Simulation summary

Formula & Space group & Case & Functional & Result \\
\hline
Zr$_3$C$_2$N & P6$_3$22, hexagonal & - & GGA-PBEsol & DOS within ~0.4 eV of E$_F$ 0.313 states/eV per atom \\
HfTaSe3Te & Pm & neutral Hf vacancy (next to 3 Se and 3 Te), 24-atom cell & GGA-PBE & DOS within ~0.4 eV of E$_F$ 0.383 states/eV per atom \\
CSi$_9$ & I-4m2, tetragonal & neutral Li in an interstitial position (Li$_{i}$), supercell size: 50 atoms & GGA-PBE & DOS within ~0.4 eV of E$_F$ 0.096 states/eV per atom \\
Fe$_3$Co intermetallic & P4/mmm, tetragonal & - & LDA & DOS within ~0.4 eV of E$_F$ 0.617 states/eV per atom; spin polarization near the Fermi level -9.22 %; largest single-site spin moment (m$_{max}$) 2.627 μ_B \\